Relaxed structures from a DFT study of interstitial H at the (10-12) twin boundary in WC-type TaN

They can include metastable forms and reference structures, such as a clean host or a free molecule. Learned potentials proposed many of the starting structures, and made any amorphous part.

A periodic cell (HN64Ta64), relaxed in r2SCAN:
129
Lattice="11.746 0 0 -5.873 10.1724 0 0 0 11.539" pbc="T T T"
Ta 2.188 1.27 1.43
Ta 5.125 1.272 1.431
Ta 8.061 1.272 1.431
Ta 10.997 1.272 1.431
Ta 0.718 3.812 1.431
Ta 3.658 3.812 1.431
Ta 6.593 3.813 1.43
Ta 9.528 3.813 1.43
Ta -0.751 6.355 1.431
Ta 2.188 6.355 1.43
Ta 5.127 6.355 1.431
Ta 8.061 6.355 1.43
Ta -2.219 8.898 1.431
Ta 0.719 8.899 1.43
Ta 3.657 8.899 1.43
Ta 6.594 8.898 1.431
N 0.72 2.117 2.871
N 3.656 2.117 2.871
N 6.592 2.117 2.872
N 9.529 2.117 2.872
N -0.749 4.66 2.872
N 2.188 4.661 2.87
N 5.124 4.66 2.872
N 8.061 4.66 2.872
N -2.217 7.204 2.872
N 0.721 7.204 2.869
N 3.655 7.204 2.869
N 6.593 7.204 2.872
N -3.685 9.746 2.871
N -0.748 9.746 2.87
N 2.188 9.745 2.869
N 5.124 9.746 2.87
Ta 2.188 1.27 4.314
Ta 5.125 1.27 4.314
Ta 8.061 1.269 4.314
Ta 10.997 1.269 4.314
Ta 0.719 3.813 4.314
Ta 3.656 3.813 4.314
Ta 6.593 3.813 4.314
Ta 9.529 3.813 4.314
Ta -0.748 6.356 4.314
Ta 2.188 6.356 4.314
Ta 5.124 6.356 4.314
Ta 8.061 6.356 4.314
Ta -2.217 8.899 4.314
Ta 0.72 8.899 4.314
Ta 3.656 8.899 4.314
Ta 6.592 8.899 4.314
N 0.72 2.117 5.757
N 3.656 2.117 5.757
N 6.592 2.117 5.756
N 9.529 2.117 5.756
N -0.749 4.66 5.756
N 2.188 4.661 5.758
N 5.124 4.66 5.756
N 8.061 4.66 5.756
N -2.217 7.204 5.756
N 0.721 7.204 5.759
N 3.655 7.204 5.759
N 6.593 7.204 5.756
N -3.685 9.746 5.757
N -0.748 9.746 5.758
N 2.188 9.745 5.759
N 5.124 9.746 5.758
Ta 2.188 1.27 7.198
Ta 5.125 1.272 7.197
Ta 8.061 1.272 7.197
Ta 10.997 1.272 7.197
Ta 0.718 3.812 7.197
Ta 3.658 3.812 7.197
Ta 6.593 3.813 7.198
Ta 9.528 3.813 7.198
Ta -0.751 6.355 7.197
Ta 2.188 6.355 7.198
Ta 5.127 6.355 7.197
Ta 8.061 6.355 7.198
Ta -2.219 8.898 7.197
Ta 0.719 8.899 7.198
Ta 3.657 8.899 7.198
Ta 6.594 8.898 7.197
N 0.719 2.118 8.64
N 3.657 2.118 8.64
N 6.594 2.119 8.642
N 9.527 2.119 8.642
N -0.751 4.661 8.642
N 2.188 4.656 8.646
N 5.127 4.661 8.642
N 8.061 4.66 8.641
N -2.218 7.201 8.642
N 0.7 7.192 8.634
N 3.675 7.192 8.634
N 6.594 7.201 8.642
N -3.685 9.746 8.64
N -0.752 9.748 8.646
N 5.128 9.748 8.645
N 2.188 9.769 8.634
Ta 2.188 1.27 10.083
Ta 5.12 1.279 10.083
Ta 8.061 1.277 10.083
Ta 11.002 1.279 10.083
Ta 0.714 3.805 10.083
Ta 3.662 3.804 10.083
Ta 6.594 3.814 10.083
Ta 9.528 3.814 10.083
Ta 2.188 6.288 10.083
Ta -0.755 6.352 10.083
Ta 5.131 6.352 10.083
Ta 8.061 6.354 10.083
H 2.188 8.051 10.084
Ta -2.227 8.899 10.083
Ta 0.66 8.933 10.083
Ta 3.715 8.933 10.083
Ta 6.603 8.899 10.083
N 0.719 2.118 11.527
N 3.657 2.118 11.527
N 6.594 2.119 11.525
N 9.527 2.119 11.525
N -0.751 4.661 11.525
N 2.188 4.656 11.521
N 5.127 4.661 11.525
N 8.061 4.66 11.526
N -2.218 7.201 11.525
N 0.7 7.192 11.533
N 3.675 7.192 11.533
N 6.594 7.201 11.525
N -3.685 9.746 11.527
N -0.752 9.748 11.521
N 5.128 9.748 11.521
N 2.188 9.768 11.533

A periodic cell (HN88Ta88), relaxed in r2SCAN with the first 24 atoms held:
177
Lattice="5.873 5.8473 0 -5.873 5.8473 0 0 0 28.5803" pbc="T T T"
N 0 0.458 0.198
Ta -4.405 4.554 0.207
Ta -1.468 4.554 0.207
Ta 1.468 4.554 0.207
Ta 4.405 4.554 0.207
N -2.937 6.305 0.198
N 0 6.305 0.198
N 2.937 6.305 0.198
N -2.936 3.952 1.612
N 0 3.952 1.612
N 2.936 3.952 1.612
N 0 9.799 1.612
Ta 0 1.854 1.79
Ta -2.937 7.701 1.79
Ta 0 7.701 1.79
Ta 2.937 7.701 1.79
N -4.405 5.144 26.833
N -1.468 5.144 26.833
N 1.468 5.143 26.833
N 4.405 5.144 26.833
Ta -4.405 7.285 27.566
Ta -1.468 7.285 27.566
Ta 1.468 7.285 27.566
Ta 4.405 7.285 27.566
N -4.405 6.336 2.82
N -1.469 6.336 2.82
N 1.468 6.336 2.819
N 4.405 6.336 2.82
Ta -1.468 4.136 3.145
Ta 1.468 4.136 3.145
Ta -1.468 9.983 3.145
Ta 1.468 9.983 3.145
N 0 2.694 4.003
N -2.937 8.541 4.003
N 0 8.541 4.002
N 2.936 8.541 4.002
Ta 0 0.528 4.379
Ta -2.937 6.375 4.379
Ta 0 6.375 4.379
Ta 2.937 6.375 4.379
N -4.405 4.918 5.237
N -1.469 4.918 5.237
N 1.468 4.918 5.237
N 4.404 4.918 5.237
Ta -1.468 2.738 5.653
Ta 1.468 2.738 5.654
Ta -1.468 8.585 5.653
Ta 1.468 8.586 5.653
N 0 1.285 6.492
N -2.937 7.132 6.492
N -0.001 7.133 6.491
N 2.937 7.133 6.491
Ta -2.937 4.952 6.903
Ta -0.001 4.952 6.902
Ta 2.936 4.952 6.902
Ta 0 10.8 6.903
N -1.468 3.502 7.75
N -1.469 9.35 7.75
N 1.468 9.35 7.75
N 1.468 3.502 7.751
Ta -4.405 7.166 8.158
Ta -1.47 7.167 8.157
Ta 1.468 7.168 8.154
Ta 4.405 7.167 8.157
N -2.937 5.715 8.998
N -0.002 5.716 8.994
N 2.938 5.716 8.994
N -0.001 11.562 8.998
Ta -2.936 3.528 9.42
Ta 0 3.528 9.421
Ta 2.936 3.528 9.421
Ta -0.002 9.375 9.42
N -1.464 2.087 10.254
N 1.468 2.087 10.257
N -1.473 7.935 10.254
N 1.468 7.936 10.251
Ta 1.468 5.746 10.643
Ta -4.405 5.738 10.654
Ta -1.469 5.74 10.657
Ta 4.405 5.74 10.657
N -2.937 4.299 11.532
N 0.003 4.311 11.53
N 2.933 4.31 11.53
N 0 10.147 11.532
Ta 0.003 2.131 11.963
Ta -2.941 7.979 11.963
Ta -0.004 7.973 11.95
Ta 2.939 7.973 11.95
N -4.405 6.53 12.534
N -1.471 6.54 12.542
N 1.468 6.534 12.535
N 4.407 6.54 12.542
Ta 1.468 4.436 13.238
Ta -1.466 4.401 13.271
Ta 4.402 4.401 13.271
Ta 1.467 10.228 13.255
N -2.941 5.379 14.497
N -0.003 5.402 14.498
N 2.939 5.402 14.499
Ta -4.406 7.019 14.513
Ta -1.467 7.138 14.496
Ta 4.402 7.138 14.496
Ta 1.467 7.154 14.494
N 0.004 11.227 14.497
H 1.468 3.43 14.885
N 0 1.889 15.901
N -2.939 7.737 15.902
N -0.001 7.742 15.903
N 2.936 7.742 15.903
Ta -2.938 3.99 16.091
Ta -0.031 4.012 16.105
Ta 2.966 4.012 16.105
Ta 0 9.837 16.091
N -4.405 5.368 17.109
N -1.47 5.353 17.118
N 1.468 5.364 17.117
N 4.405 5.353 17.118
Ta -1.469 1.714 17.439
Ta 1.467 1.722 17.442
Ta -1.469 7.561 17.439
Ta 1.467 7.559 17.439
N -2.938 3.154 18.299
N -0.002 3.155 18.299
N 2.938 3.155 18.3
N 0 9.001 18.299
Ta -2.939 5.323 18.677
Ta 0 5.323 18.681
Ta 2.935 5.323 18.681
Ta 0 11.17 18.677
N -4.405 6.778 19.533
N -1.469 6.776 19.534
N 1.468 6.777 19.535
N 4.405 6.776 19.534
Ta 1.468 8.957 19.95
Ta -1.47 3.109 19.951
Ta 1.468 3.11 19.952
Ta -1.468 8.956 19.951
N -2.937 4.561 20.788
N -0.001 4.561 20.789
N 2.936 4.561 20.789
N 0 10.409 20.788
Ta 0 0.894 21.2
Ta -2.937 6.741 21.2
Ta 0 6.741 21.201
Ta 2.936 6.742 21.201
N -1.468 2.342 22.047
N 1.468 2.342 22.046
N -1.468 8.19 22.047
N 1.468 8.19 22.046
Ta -4.405 4.525 22.455
Ta -1.469 4.525 22.455
Ta 1.468 4.525 22.456
Ta 4.405 4.525 22.455
N 0 0.127 23.294
N -2.937 5.975 23.294
N 0 5.975 23.295
N 2.936 5.975 23.295
Ta 0 2.314 23.718
Ta -2.937 8.162 23.718
Ta 0 8.162 23.719
Ta 2.936 8.162 23.719
N -1.469 3.753 24.548
N 1.468 3.753 24.548
N -1.469 9.601 24.548
N 1.468 9.601 24.548
Ta -4.405 5.948 24.954
Ta -1.468 5.948 24.955
Ta 1.468 5.948 24.955
Ta 4.405 5.948 24.955
N 0 1.537 25.832
N -2.937 7.384 25.832
N 0 7.384 25.833
N 2.936 7.384 25.833
Ta -2.937 3.707 26.25
Ta 0 3.707 26.249
Ta 2.937 3.707 26.25
Ta 0 9.555 26.25

A periodic cell (HN88Ta88), relaxed in r2SCAN with the first 24 atoms held:
177
Lattice="5.873 5.8473 0 -5.873 5.8473 0 0 0 28.5803" pbc="T T T"
N 0 0.458 0.198
Ta -4.405 4.554 0.207
Ta -1.468 4.554 0.207
Ta 1.468 4.554 0.207
Ta 4.405 4.554 0.207
N -2.937 6.305 0.198
N 0 6.305 0.198
N 2.937 6.305 0.198
N -2.936 3.952 1.612
N 0 3.952 1.612
N 2.936 3.952 1.612
N 0 9.799 1.612
Ta 0 1.854 1.79
Ta -2.937 7.701 1.79
Ta 0 7.701 1.79
Ta 2.937 7.701 1.79
N -4.405 5.144 26.833
N -1.468 5.144 26.833
N 1.468 5.143 26.833
N 4.405 5.144 26.833
Ta -4.405 7.285 27.566
Ta -1.468 7.285 27.566
Ta 1.468 7.285 27.566
Ta 4.405 7.285 27.566
N -4.405 6.336 2.82
N -1.469 6.336 2.82
N 1.468 6.336 2.82
N 4.405 6.336 2.82
Ta -1.468 4.136 3.146
Ta 1.468 4.136 3.146
Ta -1.468 9.983 3.145
Ta 1.468 9.983 3.145
N 0 2.694 4.003
N -2.937 8.541 4.004
N 0 8.541 4.004
N 2.936 8.541 4.004
Ta 0 0.528 4.38
Ta -2.937 6.375 4.38
Ta 0 6.375 4.38
Ta 2.937 6.375 4.38
N -4.405 4.919 5.239
N -1.469 4.919 5.238
N 1.468 4.919 5.238
N 4.404 4.919 5.239
Ta -1.468 2.738 5.654
Ta 1.468 2.738 5.654
Ta -1.468 8.586 5.654
Ta 1.468 8.586 5.654
N 0 1.285 6.493
N -2.937 7.133 6.493
N 0 7.133 6.493
N 2.936 7.133 6.493
Ta -2.937 4.953 6.904
Ta -0.001 4.953 6.903
Ta 2.936 4.952 6.904
Ta -0.001 10.799 6.904
N -1.469 3.503 7.751
N 1.468 3.503 7.751
N -1.469 9.35 7.752
N 1.468 9.35 7.752
Ta -4.406 7.166 8.158
Ta -1.469 7.168 8.159
Ta 1.468 7.168 8.159
Ta 4.405 7.166 8.158
N -2.938 5.716 8.999
N 0 5.717 8.998
N 2.937 5.716 8.999
N 0 11.562 8.999
Ta -2.936 3.529 9.423
Ta -0.001 3.53 9.419
Ta 2.935 3.529 9.423
Ta -0.001 9.376 9.423
N -1.465 2.085 10.255
N 1.465 2.085 10.255
N -1.471 7.936 10.256
N 1.47 7.936 10.256
Ta -4.405 5.739 10.658
Ta -1.469 5.743 10.656
Ta 1.468 5.743 10.656
Ta 4.404 5.739 10.658
N -2.938 4.305 11.533
N 0 4.312 11.523
N 2.938 4.305 11.533
N 0 10.151 11.535
Ta -0.001 2.128 11.952
Ta -2.939 7.982 11.96
Ta -0.001 7.978 11.956
Ta 2.938 7.982 11.96
N -4.401 6.538 12.541
N -1.47 6.541 12.542
N 1.469 6.541 12.542
N 4.399 6.538 12.541
Ta -4.398 4.391 13.266
Ta -1.453 4.42 13.268
Ta 1.451 4.42 13.267
Ta 4.397 4.391 13.266
H -0.002 2.966 13.726
N -2.942 5.384 14.497
N 0 5.418 14.519
N 2.941 5.384 14.497
Ta -4.397 7.073 14.514
Ta -1.464 7.143 14.501
Ta 1.463 7.143 14.501
Ta 4.395 7.074 14.514
N 0 11.217 14.489
N -0.001 1.895 15.893
N -2.937 7.741 15.9
N -0.001 7.748 15.906
N 2.935 7.741 15.9
Ta -2.936 3.994 16.09
Ta -0.001 4.007 16.102
Ta 2.934 3.994 16.09
Ta -0.001 9.839 16.088
N -4.405 5.364 17.108
N -1.47 5.363 17.12
N 1.469 5.363 17.12
N 4.403 5.364 17.108
Ta -1.469 1.719 17.438
Ta 1.467 1.72 17.438
Ta -1.469 7.561 17.44
Ta 1.467 7.561 17.441
N -2.937 3.156 18.297
N -0.001 3.158 18.296
N 2.936 3.156 18.297
N 0 9.005 18.298
Ta -2.939 5.324 18.675
Ta -0.001 5.325 18.679
Ta 2.937 5.324 18.675
Ta -0.001 11.172 18.673
N -4.406 6.778 19.532
N -1.469 6.778 19.534
N 1.468 6.778 19.534
N 4.405 6.778 19.532
Ta -1.469 3.111 19.949
Ta 1.468 3.111 19.949
Ta -1.469 8.958 19.949
Ta 1.467 8.958 19.949
N -2.937 4.562 20.787
N 0 4.562 20.788
N 2.936 4.562 20.787
N 0 10.41 20.786
Ta 0 0.895 21.199
Ta -2.937 6.742 21.199
Ta 0 6.742 21.2
Ta 2.936 6.742 21.199
N -1.468 2.343 22.045
N 1.468 2.343 22.045
N -1.468 8.19 22.046
N 1.468 8.19 22.046
Ta -4.405 4.526 22.454
Ta -1.469 4.526 22.454
Ta 1.468 4.526 22.454
Ta 4.405 4.526 22.454
N 0 0.128 23.293
N -2.937 5.975 23.294
N 0 5.975 23.294
N 2.936 5.975 23.294
Ta 0 2.315 23.717
Ta -2.937 8.162 23.717
Ta 0 8.162 23.718
Ta 2.936 8.162 23.717
N -1.469 3.753 24.547
N 1.468 3.753 24.547
N -1.469 9.601 24.547
N 1.468 9.601 24.547
Ta -4.405 5.948 24.954
Ta -1.468 5.948 24.954
Ta 1.468 5.948 24.954
Ta 4.405 5.948 24.954
N 0 1.537 25.832
N -2.937 7.384 25.832
N 0 7.384 25.832
N 2.936 7.384 25.832
Ta -2.937 3.707 26.249
Ta 0 3.707 26.249
Ta 2.937 3.707 26.249
Ta 0 9.555 26.249

A periodic cell (HN88Ta88), relaxed in r2SCAN with the first 24 atoms held:
177
Lattice="5.873 5.8473 0 -5.873 5.8473 0 0 0 28.5803" pbc="T T T"
N 0 0.458 0.198
Ta -4.405 4.554 0.207
Ta -1.468 4.554 0.207
Ta 1.468 4.554 0.207
Ta 4.405 4.554 0.207
N -2.937 6.305 0.198
N 0 6.305 0.198
N 2.937 6.305 0.198
N -2.936 3.952 1.612
N 0 3.952 1.612
N 2.936 3.952 1.612
N 0 9.799 1.612
Ta 0 1.854 1.79
Ta -2.937 7.701 1.79
Ta 0 7.701 1.79
Ta 2.937 7.701 1.79
N -4.405 5.144 26.833
N -1.468 5.144 26.833
N 1.468 5.143 26.833
N 4.405 5.144 26.833
Ta -4.405 7.285 27.566
Ta -1.468 7.285 27.566
Ta 1.468 7.285 27.566
Ta 4.405 7.285 27.566
N -4.405 6.335 2.82
N -1.469 6.335 2.82
N 1.468 6.335 2.82
N 4.405 6.335 2.82
Ta -1.468 4.134 3.145
Ta 1.468 4.135 3.145
Ta -1.468 9.982 3.145
Ta 1.468 9.982 3.145
N 0 2.692 4.003
N -2.937 8.54 4.003
N 0 8.54 4.003
N 2.936 8.54 4.003
Ta 0 0.526 4.379
Ta -2.936 6.373 4.379
Ta 0 6.373 4.379
Ta 2.937 6.373 4.379
N -4.405 4.916 5.238
N -1.469 4.916 5.238
N 1.468 4.917 5.238
N 4.404 4.916 5.238
Ta -1.468 2.736 5.653
Ta 1.468 2.736 5.653
Ta -1.469 8.583 5.653
Ta 1.468 8.583 5.653
N 0 1.282 6.493
N -2.937 7.13 6.493
N 0 7.13 6.493
N 2.936 7.13 6.493
Ta -2.937 4.949 6.902
Ta 0 4.95 6.903
Ta 2.936 4.95 6.903
Ta -0.001 10.797 6.902
N 1.468 9.347 7.75
N -1.468 3.499 7.751
N 1.468 3.5 7.752
N -1.47 9.346 7.751
Ta -4.405 7.163 8.157
Ta -1.47 7.163 8.157
Ta 1.468 7.164 8.157
Ta 4.405 7.163 8.157
N -2.937 5.711 8.997
N 0 5.712 8.998
N 2.936 5.712 8.998
N 0 11.559 8.997
Ta -2.936 3.525 9.42
Ta 0.001 3.525 9.422
Ta 2.934 3.525 9.422
Ta -0.001 9.373 9.42
N -1.46 2.082 10.258
N 1.468 2.081 10.254
N -1.477 7.93 10.258
N 1.468 7.933 10.252
Ta -4.405 5.733 10.652
Ta -1.467 5.735 10.655
Ta 1.468 5.741 10.654
Ta 4.403 5.735 10.655
N -2.936 4.298 11.525
N -0.004 4.304 11.537
N 2.941 4.304 11.537
N -0.001 10.146 11.526
Ta -0.017 2.118 11.954
Ta -2.921 7.966 11.954
Ta -0.004 7.976 11.951
Ta 2.939 7.976 11.951
N -4.405 6.515 12.541
N -1.469 6.538 12.54
N 4.404 6.538 12.54
N 1.468 6.551 12.545
H 1.468 2.686 13.128
Ta -1.479 4.403 13.267
Ta 4.414 4.403 13.267
Ta 1.468 4.504 13.287
Ta 1.468 10.224 13.255
N -2.933 5.369 14.505
N -0.008 5.416 14.503
N 2.943 5.416 14.504
Ta -1.463 7.133 14.503
Ta 4.398 7.133 14.504
Ta 1.467 7.185 14.5
N -0.005 11.217 14.505
Ta -4.405 6.976 14.561
N 0.004 1.898 15.895
N -2.942 7.745 15.895
N -0.005 7.748 15.909
N 2.94 7.748 15.909
Ta -2.932 3.991 16.096
Ta -0.004 4.005 16.086
Ta 2.939 4.005 16.086
Ta -0.006 9.839 16.096
N -4.405 5.378 17.101
N -1.469 5.365 17.115
N 1.468 5.365 17.117
N 4.404 5.365 17.115
Ta -1.467 1.718 17.44
Ta 1.467 1.73 17.445
Ta -1.471 7.565 17.441
Ta 1.467 7.562 17.441
N -2.938 3.16 18.298
N -0.001 3.161 18.297
N 2.937 3.16 18.297
N 0.001 9.008 18.298
Ta -2.937 5.329 18.675
Ta -0.001 5.325 18.676
Ta 2.936 5.325 18.676
Ta -0.001 11.176 18.675
N -4.405 6.782 19.534
N -1.469 6.78 19.533
N 1.468 6.78 19.534
N 4.405 6.78 19.533
Ta -1.47 3.113 19.95
Ta -1.468 8.961 19.95
Ta 1.468 8.961 19.949
Ta 1.468 3.114 19.951
N -2.937 4.565 20.787
N -0.001 4.565 20.788
N 2.937 4.565 20.788
N 0 10.412 20.787
Ta 0 0.897 21.2
Ta -2.937 6.744 21.2
Ta 0 6.744 21.2
Ta 2.936 6.744 21.2
N -1.468 2.345 22.046
N 1.468 2.345 22.046
N -1.468 8.192 22.046
N 1.468 8.193 22.045
Ta -4.405 4.527 22.454
Ta -1.469 4.527 22.454
Ta 1.468 4.528 22.454
Ta 4.405 4.527 22.454
N 0 0.129 23.294
N -2.937 5.977 23.294
N 0 5.977 23.294
N 2.936 5.977 23.294
Ta 0 2.316 23.718
Ta -2.937 8.163 23.718
Ta 0 8.163 23.718
Ta 2.936 8.163 23.718
N -1.469 3.755 24.547
N 1.468 3.755 24.547
N -1.468 9.602 24.547
N 1.468 9.602 24.547
Ta -4.405 5.949 24.954
Ta -1.468 5.949 24.954
Ta 1.468 5.949 24.954
Ta 4.405 5.949 24.954
N 0 1.538 25.832
N -2.937 7.385 25.832
N 0 7.385 25.832
N 2.936 7.385 25.832
Ta -2.937 3.708 26.249
Ta 0 3.708 26.249
Ta 2.937 3.708 26.249
Ta 0 9.555 26.249

A periodic cell (HN88Ta88), relaxed in r2SCAN with the first 24 atoms held:
177
Lattice="5.873 5.8473 0 -5.873 5.8473 0 0 0 28.5803" pbc="T T T"
N 0 0.458 0.198
Ta -4.405 4.554 0.207
Ta -1.468 4.554 0.207
Ta 1.468 4.554 0.207
Ta 4.405 4.554 0.207
N -2.937 6.305 0.198
N 0 6.305 0.198
N 2.937 6.305 0.198
N -2.936 3.952 1.612
N 0 3.952 1.612
N 2.936 3.952 1.612
N 0 9.799 1.612
Ta 0 1.854 1.79
Ta -2.937 7.701 1.79
Ta 0 7.701 1.79
Ta 2.937 7.701 1.79
N -4.405 5.144 26.833
N -1.468 5.144 26.833
N 1.468 5.143 26.833
N 4.405 5.144 26.833
Ta -4.405 7.285 27.566
Ta -1.468 7.285 27.566
Ta 1.468 7.285 27.566
Ta 4.405 7.285 27.566
N -4.405 6.337 2.82
N -1.468 6.337 2.82
N 1.468 6.337 2.82
N 4.405 6.337 2.82
Ta -1.468 4.137 3.145
Ta 1.468 4.137 3.145
Ta -1.468 9.984 3.145
Ta 1.468 9.984 3.145
N 0 2.696 4.003
N -2.937 8.543 4.003
N 0 8.543 4.003
N 2.936 8.543 4.003
Ta 0 0.53 4.379
Ta -2.936 6.377 4.379
Ta 0 6.377 4.38
Ta 2.937 6.377 4.38
N -4.405 4.921 5.237
N -1.469 4.921 5.238
N 1.468 4.921 5.238
N 4.404 4.921 5.238
Ta -1.468 2.741 5.654
Ta 1.468 2.741 5.654
Ta -1.468 8.588 5.654
Ta 1.468 8.588 5.654
N 0 1.288 6.492
N -2.937 7.136 6.492
N 0 7.136 6.492
N 2.936 7.136 6.492
Ta -2.937 4.956 6.903
Ta 0 4.956 6.903
Ta 2.936 4.956 6.903
Ta 0 10.803 6.903
N 1.468 9.354 7.75
N -1.469 3.506 7.75
N 1.468 3.507 7.75
N -1.469 9.354 7.75
Ta -4.405 7.171 8.157
Ta -1.469 7.171 8.157
Ta 1.468 7.171 8.158
Ta 4.405 7.171 8.157
N -2.937 5.72 8.997
N 0 5.72 8.997
N 2.936 5.72 8.997
N 0 11.568 8.997
Ta -2.937 3.533 9.421
Ta 0 3.533 9.421
Ta 2.936 3.533 9.421
Ta -0.001 9.38 9.421
N -1.467 2.093 10.253
N 1.468 2.094 10.253
N -1.469 7.941 10.253
N 1.468 7.939 10.253
Ta -4.405 5.746 10.655
Ta -1.469 5.747 10.655
Ta 1.468 5.746 10.657
Ta 4.404 5.747 10.655
N -2.938 4.308 11.532
N 0 4.31 11.534
N 2.936 4.31 11.534
N 0.001 10.156 11.532
Ta 0.001 2.139 11.957
Ta -2.938 7.986 11.957
Ta -0.001 7.984 11.955
Ta 2.936 7.984 11.955
N -4.405 6.545 12.534
N -1.47 6.546 12.535
N 1.468 6.546 12.54
N 4.406 6.546 12.535
Ta -4.406 4.402 13.263
Ta -1.471 4.409 13.262
Ta 1.468 4.41 13.267
Ta 4.406 4.409 13.261
N -2.941 5.393 14.488
N -0.01 5.405 14.486
N 2.946 5.405 14.487
Ta -4.405 7.109 14.491
Ta -1.467 7.124 14.491
Ta 1.468 7.148 14.494
Ta 4.403 7.124 14.491
N 0.004 11.241 14.489
N -0.009 1.902 15.893
N -2.929 7.749 15.893
N -0.003 7.743 15.9
N 2.939 7.744 15.9
Ta -2.946 3.995 16.076
Ta -0.061 4.034 16.063
Ta 2.997 4.034 16.063
Ta 0.009 9.842 16.076
H 1.468 3.315 16.645
N -4.405 5.369 17.112
N -1.465 5.365 17.1
N 1.468 5.399 17.108
N 4.401 5.365 17.1
Ta -1.473 1.718 17.44
Ta -1.465 7.565 17.44
Ta 1.468 7.566 17.437
Ta 1.468 1.681 17.459
N -0.017 3.141 18.329
N 2.954 3.141 18.329
N -2.936 3.153 18.298
N -0.001 9 18.298
Ta -2.935 5.317 18.676
Ta 0.001 5.319 18.675
Ta 2.934 5.319 18.675
Ta -0.003 11.164 18.677
N -4.405 6.771 19.531
N -1.466 6.771 19.532
N 1.468 6.773 19.534
N 4.402 6.771 19.532
Ta 1.468 8.955 19.949
Ta -1.471 3.105 19.954
Ta 1.468 3.105 19.954
Ta -1.466 8.953 19.954
N -2.936 4.559 20.788
N 0.001 4.557 20.788
N 2.936 4.557 20.788
N 0 10.406 20.788
Ta -0.002 0.889 21.201
Ta -2.935 6.737 21.201
Ta 0.001 6.737 21.2
Ta 2.935 6.737 21.2
N -1.469 2.339 22.047
N 1.468 2.338 22.047
N -1.468 8.186 22.047
N 1.468 8.187 22.046
Ta -4.405 4.523 22.455
Ta -1.468 4.523 22.456
Ta 1.468 4.522 22.455
Ta 4.404 4.523 22.456
N 0 0.125 23.294
N -2.937 5.972 23.294
N 0 5.972 23.294
N 2.936 5.972 23.294
Ta 0 2.312 23.719
Ta -2.936 8.159 23.719
Ta 0 8.159 23.718
Ta 2.936 8.159 23.718
N -1.469 3.752 24.548
N 1.468 3.752 24.548
N -1.468 9.599 24.548
N 1.468 9.599 24.548
Ta -4.405 5.947 24.954
Ta -1.468 5.947 24.954
Ta 1.468 5.947 24.954
Ta 4.405 5.947 24.954
N 0 1.536 25.832
N -2.937 7.383 25.832
N 0 7.383 25.832
N 2.936 7.383 25.832
Ta -2.937 3.707 26.249
Ta 0 3.707 26.249
Ta 2.937 3.707 26.25
Ta 0 9.554 26.249
